1. SiH (P-3m1): GW (G0W0@r²SCAN) theoretical band-gap energy 3.3 eV